crystal, case, method, remark, result
cubic titanium monocarbide, O_C, RPBE, not checked against measurements, "Ω_rel -0.3 Å^3; dE_f/dε for biaxial strain in the (001) plane, tension positive 8 meV/%; strain coefficient of the formation energy for uniaxial stress along [100], tension positive 3 meV/%"
gas-phase oxidative addition Ir(EtCp) + H2 → IrH2(EtCp), -, r2SCAN-D4 on a saddle from the learned potential OrbMol-v2, not checked against measurements; DFT didn't confirm this saddle; strong spin-orbit coupling is left out, transition-state electronic energy relative to the separated reactants (triplet path) 14.5 kJ/mol
reaction HBr* → Br* + H* on Si-terminated C54-TiSi2(111) precovered with 18.4 Si per nm², supercell area of 1.36 nm², optB88-vdW//rev-vdW-DF2, "the same calculation in rev-vdW-DF2 missed its lab check on clean surfaces' barriers; the surface itself rearranges; the layer rearranges into a lower form than its reference; the layer is metastable; a lower path, on which other bonds change too, may exist", transition-state energy relative to the gas-phase reactant -0.47 eV
4H-silicon carbide, "Pd_Si, at the h site of Si, total magnetic moment 2 μ_B for q = 0 and 3 μ_B for q = -1", HSE06, -, configuration-coordinate difference ΔQ between the q = 0 and q = -1 equilibrium geometries 0.66 amu^½ Å; maximum displacement of any atom between the q = 0 and q = -1 geometries 0.08 Å
"Ba-doped, O-deficient tetragonal Hf0.5Zr0.5O2 (P42/nmc) with Ba on 3.12% of cation sites and compensating vacancies on 1.56% of O sites", "Zr16Hf15BaO63 SQS supercell, one configuration, matched to the polar phase's (001) plane at 0% biaxial strain, own lowest-energy orientation", LDA, "not checked against measurements; the tetragonal cell is distorted, and is tetragonal only on average", mean high-frequency relative permittivity 5.33
perovskite PbTiO3, "(001) film at -1% biaxial strain, space group P4mm, pseudocubic axes a ≤ b", LDA, "the same calculation in r2SCAN+rVV10 missed its lab check; functionals give different space groups; the cell is polar, so this may be a frozen ferroelectric's response; r2SCAN+rVV10 missed a lab check of how strain shifts anatase's soft mode", soft-mode frequency along the a axis 63 cm-1; soft-mode frequency (E ∥ b) 63 cm-1; soft-mode frequency ωs in the c direction 136 cm-1; relative contribution of the soft mode to the lattice dielectric constant along a 0.85; fraction of the b-axis ionic permittivity due to the soft mode 0.85; relative contribution of the soft mode to the lattice dielectric constant along c 0.60
splitting of chemisorbed CHNH into adsorbed CNH and a hydrogen adatom on Si-terminated CoSi2(111), -, harmonic transition-state theory on r2SCAN+rVV10//rev-vdW-DF2, "the same calculation in rev-vdW-DF2 missed its lab check on barriers; the barrier may be too low, as DFT didn't follow the whole path", "200 °C forward rate constant, log10(k/s⁻¹) -0.3; 300 °C forward rate constant, log10(k/s⁻¹) 2.1; 400 °C forward rate constant, log10(k/s⁻¹) 3.8; log10 of the reverse reaction rate per site in s⁻¹ at unit coverages and 300 °C 3.3"
gas-phase dissociative ionization e⁻ + InEt2 → InEt + C2H5⁺ + 2 e⁻, -, CCSD(T)//ωB97X-D3(BJ), not checked against measurements, minimum energy thermochemically required for the reaction at 0 K 8.98 eV
dissociation of Al(CH3CH(CH2)CH3)3Br* into Al(CH3CH(CH2)CH3)2Br* and CH3CH(CH2)CH3* on Al-terminated Al3Ti(110), -, harmonic transition-state theory on r2SCAN+rVV10//rev-vdW-DF2, "the same calculation in rev-vdW-DF2 missed its lab check on barriers; only an estimate, as no saddle converged", "200 °C forward rate constant, log10(k/s⁻¹) 6.7; 300 °C forward rate constant, log10(k/s⁻¹) 7.6; 400 °C forward rate constant, log10(k/s⁻¹) 8.3; log10 of the reverse reaction rate per site in s⁻¹ at unit coverages and 300 °C 4.2"
"amorphous multicomponent oxide with In, Ga and Zn cations in a mole ratio of 1:4:1", "Ga atom (bonded to 4 O at 1.82 to 1.90 Å) (the 3rd highest in coupling of 3 such), pristine, quenched model 1", r²SCAN, such values missed their lab check; a learned potential made the glass, C_Q (e²qQ/h) of ⁷¹Ga -17.3 MHz; asymmetry parameter η of the electric field gradient tensor 0.63
hydroxylated (-111) surface of monoclinic HfO2 with 2.3 terminal and 2.3 bridging OH groups per nm², "C atom (bonded to H and 3 F) of intact adsorbed CHF3, 0.76 nm⁻² coverage", r2SCAN ΔSCF on r2SCAN+rVV10 geometries, "not checked against measurements; less sure, as electrons probably drifted into a level that the hole pulls down", C 1s XPS chemical shift with respect to C bound to H and 3 F in gas-phase CHF3 -1.40 eV; final-state (screening) part of the C 1s shift (relative to C bonded to H and 3 F in gaseous CHF3) -1.52 eV
"aqueous Zr(OH)3-OZr(OH)3 + H2O2 reaction (Zr–O cleaved, etchant O–O bond preserved, ZrO2 cluster model)", "explicit solvation by 3 further H2O, 1 mol dm⁻³ etchant, mechanism in which the metal first coordinates the new ligand", PBE0-D3(BJ)/SMD//B3LYP-D4, "this method missed its lab check; the metal has fewer neighbors than in many solids, so may react far more easily than its film; the metal may hold too few waters; ωB97M-V's barriers on metals are below measured ones; forms with a further bridge, which can be much lower, were left out", Gibbs free energy of activation ΔG‡ at 25 °C for the greatest climb from the reactants or any previously reached minimum 60.9 kJ mol⁻¹; base-10 logarithm of the per-bond Eyring rate in s⁻¹ at 25 °C and an etchant concentration of 1 mol L⁻¹ 2.1